Calculated properties

- TiMoCN [#143], v_C^{0} defect, 36-atom supercell, elemental reference states: r2SCAN+SOC (remark: doubtful: it includes the strain energy of another functional's geometry) formation enthalpy -0.25 eV
- RuIrPd [P3m1], (11-20) surface, 4.1 Å film: HSE (remark: doubtful: it includes the strain energy of another functional's geometry) specific surface energy 2.59 J/m^2
- CuSnSbSe3(010) [#11], 8.0 Å thick film: HSE12s computed energy gap 0.92 eV
- Ba3MnNb2O9 [#164], v_Nb^{0} defect, 30 atoms per supercell: r2SCAN+rVV10 total magnetization of the cell 5 Bohr magnetons, highest spin magnetic moment among all atomic sites 2.576 Bohr magnetons